Calculated properties

Q: What does r2SCAN meta-GGA give for Sn$_{4}$Sr$_{5}$ (C2/m, No. 12)?
A: The bulk modulus B is 33 GPa.

Task: estimate the r2SCAN meta-GGA result for LaPdSi (I41md).
Answer: volume 22.4 Å3/atom

Task: estimate the HSE06 hybrid DFT result for C12H26N2O10 (P-1).
Answer: calculated bandgap energy 6.50 eV

Task: estimate the r2SCAN meta-GGA result for PdPt3Ag2 (P-3m1).
Answer: ⟨V$_{Bader}$⟩(Pd) 14.4 Å3, ⟨V$_{Bader}$⟩(Pt) 16.9 Å3 and ⟨V$_{Bader}$⟩(Ag) 14.6 Å3

Q: What does r2SCAN meta-GGA give for AgPd$_{8}$Sr$_{3}$ (R3m, No. 160)?
A: The zz component of the Ag electric-field-gradient tensor in its principal axis system is -1.71 ×10²¹ V/m² and the EFG asymmetry parameter η at the Ag site is 0.00.

Q: What does r²SCAN+rVV10 give for ordered Rb$_{0.5}$K$_{0.5}$ZnAs (P-3m1, No. 164)?
A: The calculated bandgap energy is 0.80 eV.

Q: What does r²SCAN+rVV10 give for MgPuI6 (P-31m)?
A: The volume is 40.9 Å3/atom.

Q: What does HSE06 hybrid DFT give for dinickel germanide (P-3m1, No. 164)?
A: The calculated bandgap energy is 0.00 eV.

Task: estimate the r2SCAN meta-GGA result for Ca$_{2}$Si$_{3}$Zn (Fmmm, No. 69).
Answer: absorption cross section per unit volume of a small sphere in water from 400 to 700 nm 11 μm²/μm³ and absorption cross section per unit volume of a small sphere in water from 700 to 1350 nm 11 μm²/μm³

Q: What does r2SCAN meta-GGA give for AgNiPt$_{2}$ (R3m, No. 160)?
A: The ⟨V$_{Bader}$⟩(Ni) is 10.4 Å3, the ⟨V$_{Bader}$⟩(Pt) is 16.9 Å3 and the ⟨V$_{Bader}$⟩(Ag) is 15.0 Å3.

Q: What does r²SCAN+rVV10 give for AsSb$_{3}$Se$_{6}$ (P2$_{1}$/m, No. 11)?
A: The ΔE$_{hull}$ is 44 meV atom⁻¹, the crystal binding energy relative to isolated atoms is 2.97 eV per atom, the crystal density is 5.44 g/cm³ and the E$_{form}$ (SOC) is -0.200 eV per atom.

Q: What does r2SCAN meta-GGA give for K$_{2}$O$_{2}$Zn (Ibam, No. 72)?
A: The ratio of bulk modulus to shear modulus is 3.56, the longitudinal sound velocity is 4.51 km s⁻¹, the transverse sound velocity is 2.04 km s⁻¹, the v$_{m}$ is 2.30 km s⁻¹, the Debye characteristic temperature is 268 K and the theoretical minimum κ$_{L}$ is 0.73 W m⁻¹ K⁻¹.